First-principles data

Calculations on a PtSe2 monolayer on a polar single-layer CuGaP2Se6 substrate ((√3×√3)R30° on (1×1), polar layer strained to fit, with PtSe2 on its Cu-bearing face and its dipole pointing toward that face) with r²SCAN+rVV10 (remark: not checked against measurements) yield a valence band offset (PtSe2's edge minus the polar layer's) of -0.024 eV, a valence band edge of PtSe2 relative to the vacuum below the polar layer of -6.131 eV, a conduction band offset (PtSe2's edge minus the polar layer's) of 0.138 eV and a conduction band edge of PtSe2 relative to the vacuum below the polar layer of -4.630 eV.

Calculations on monolayer boron phosphide on a polar monolayer of α-In2Se3-type Ga2S3 (2×2 on √3×√3 cells, rotated by 30°, the polar layer strained to fit, the polar layer's dipole away from boron phosphide, which lies on its sixfold side) with HSE06 on r²SCAN+rVV10 geometries (remark: not checked against measurements) yield a valence band offset (boron phosphide's edge minus the polar layer's) of 2.047 eV and a valence band edge of boron phosphide relative to the vacuum below the polar layer of -4.051 eV.

With HSE06 on r²SCAN+rVV10 geometries, we obtain for single-layer SnS2 stacked on polar single-layer In2Te3 with the α-In2Se3 structure (2×2 top layer, 30° interlayer rotation, √3×√3 polar bottom layer strained to fit, its intrinsic dipole pointing away from SnS2 above its sixfold side) (remark: not checked against measurements) a valence band offset (SnS2's edge minus the polar layer's) of -1.646 eV, a valence band edge of SnS2 relative to the vacuum below the polar layer of -6.365 eV, a conduction band offset (SnS2's edge minus the polar layer's) of -0.380 eV and a conduction band edge of SnS2 relative to the vacuum below the polar layer of -3.933 eV.

With HSE06 on r²SCAN+rVV10 geometries, we obtain for a HfSe2 monolayer on a polar single-layer CuBiP2Se6 substrate (commensurate √3×√3/1×1 stack, 30° relative rotation, matching strain applied to the polar layer, its dipole moment directed away from HfSe2, which faces its copper-free side) (remark: not checked against measurements) a valence band offset (HfSe2's edge minus the polar layer's) of 0.181 eV, a valence band edge of HfSe2 relative to the vacuum below the polar layer of -5.771 eV, a conduction band offset (HfSe2's edge minus the polar layer's) of -0.795 eV and a conduction band edge of HfSe2 relative to the vacuum below the polar layer of -4.474 eV.